Simulation summary

With r2SCAN, we obtain for an O atom (bonded to 3 In; 2.62 Å from the defect) at interstitial H (charge -1; as H on metal; nearest metals In at 1.8 Å, Zn at 2.0 Å, In at 2.2 Å, In at 2.7 Å and Zn at 2.8 Å) in non-crystalline InGaZnO4 (remark: such values missed their lab check; a learned potential made the glass; usually not the lowest form at this charge) an oxygen-17 quadrupolar coupling C_Q of 3.66 MHz and a η_Q of 0.22.

With r2SCAN with semicore states, we obtain for an O atom (bonded to 1 In and 3 Ga at 1.90 to 2.16 Å) in amorphous In-Ga oxide (In:Ga = 1:1) (defect-free, quenched sample 3) (remark: such values missed their lab check; a learned potential made the glass) an oxygen-17 quadrupolar coupling C_Q of 2.05 MHz.

Calculations on an O atom (bonded to 1 In and 2 Ga; 3.77 Å from the defect) at an O vacancy (charge +2; the missing O was bonded to 2 In and 2 Ga; nearest metals Ga at 2.0 Å, In at 2.4 Å, In at 3.0 Å, Ga at 3.1 Å and In at 3.3 Å) in amorphous In-Ga oxide (In:Ga = 1:5) with r2SCAN (remark: such values missed their lab check; a learned potential made the glass; includes a lasting rearrangement of the glass) yield an oxygen-17 quadrupolar coupling C_Q of 5.40 MHz and a η_Q of 0.69.

Calculations on an O atom (bonded to 1 In, 1 Ga and 2 Zn at 1.81 to 2.55 Å) in amorphous indium gallium zinc oxide with an atomic ratio of In:Ga:Zn = 2:1:1 (pristine, quenched model 5) with HSE06 on r2SCAN geometries (remark: such values missed their lab check; a learned potential made the glass) yield an oxygen-17 quadrupolar coupling C_Q of -4.72 MHz.

Calculations on an O atom (neighbours Ga at 1.95 Å (which has 5 O), Ga at 2.11 Å (4 O), In at 2.15 Å (5 O), In at 2.22 Å (5 O); 2.49 Å from the defect) at an O vacancy holding two H (charge 0; as two H on metals; the missing O was bonded to 3 In and 1 Ga; nearest metals Ga at 1.9 Å, In at 2.2 Å, In at 2.3 Å, In at 2.5 Å and In at 3.4 Å) in In-Ga-O in the amorphous phase (In:Ga at. ratio 2:1) with LAK on r2SCAN geometries (remark: such values missed their lab check; a learned potential made the glass; the sign means little, as η is near 1) yield an oxygen-17 quadrupolar coupling C_Q of -1.58 MHz and a η_Q of 0.83.

With HSE06 on r2SCAN geometries, we obtain for an O atom (bonded to 2 Ga and 1 Zn; 3.02 Å from the defect) at an O vacancy holding two H (charge 0; as two H on metals; the missing O was bonded to 2 Ga and 1 Zn; nearest metals Ga at 1.9 Å, Ga at 2.0 Å, Zn at 2.2 Å, Ga at 3.1 Å and Ga at 3.2 Å) in amorphous indium gallium zinc oxide with an atomic ratio of In:Ga:Zn = 1:3:2 (remark: such values missed their lab check; a learned potential made the glass) an oxygen-17 quadrupolar coupling C_Q of 4.43 MHz.

With LAK on r2SCAN geometries, we obtain for an O atom (bonded to 1 In and 2 Ga; 2.88 Å from the defect) at an O vacancy holding two H (charge 0; as two H on metals; the missing O was bonded to 1 In and 2 Ga; nearest metals Ga at 2.1 Å, Ga at 2.4 Å, In at 2.5 Å, Ga at 2.9 Å and Ga at 3.3 Å) in amorphous In-Ga-Zn oxide (In:Ga:Zn = 1:4:1) (remark: such values missed their lab check; a learned potential made the glass) an oxygen-17 quadrupolar coupling C_Q of 3.94 MHz.

Calculations on an O atom (bonded to 1 Ga and 3 Zn at 1.86 to 2.10 Å) in amorphous indium gallium zinc oxide with an atomic ratio of In:Ga:Zn = 1:1:4 (pristine, quenched model 2) with r2SCAN with semicore states (remark: such values missed their lab check; a learned potential made the glass; the sign means little, as η is near 1) yield an oxygen-17 quadrupolar coupling C_Q of -2.77 MHz.